Simulation summary

| Formula | Symmetry | Case | Functional | Remark | Result |
|---|---|---|---|---|---|
| Ag3Ca5 | I4/mcm, #140 | (110) slab, top layer a half layer of Ca2Ag2, then 2 Ca | r²SCAN | - | Δz of surface Ca (positive away from the slab center) 0.11 angstrom; Δz of surface Ag (positive away from the slab center) -0.43 angstrom |
| Y3LaO6 | C2, #5 | (001) slab, top layer LaO2, then YO, from the bulk band edges | r²SCAN | - | electron affinity (EA) 0.75 eV |
| ZnSnSb1.5As0.5 | I-42d | random alloy | r2SCAN+rVV10 | - | formation energy from the elements -0.11 eV/atom |
| GaZn3AgS5 | P1, #1 | N_S, Wyckoff site 1a, x = 0.14, y = 0.52, z = 0.61 | r2SCAN with HSE06 band edges | further charges may be stable | number of singly occupied orbitals in the 0 charge state 1; number of singly occupied orbitals in the -1 charge state 0.00 |
| altaite (PbTe) | - | O_Te | r2SCAN+rVV10 with HSE06 band edges | - | luminescence band width at 300 K for capture of a hole by the defect with charge -2 0.33 eV |
| BaLuCuFeO5 | P4mm | (103) surface, ending in half a plane of O over Ba, O and Fe, from the bulk band edges | HSE06 | - | electron affinity (EA) 2.68 eV |
| Zr3P | P4_2/n, #86 | (001) slab, top layer Zr (out of ZrP), then P (out of ZrP), Zr, Zr, Zr, Zr, ZrP, ZrP and Zr | r²SCAN | - | surface formation energy 1.87 J m-2 |
| Sr3BO3P | P6_3/mmc, #194 | La_Sr, 2b site (0, 0, 0.25), under growth conditions most favorable to the defect | r2SCAN with HSE06 band edges | further charges may be stable | E_form (EF at midgap) 0.02 eV |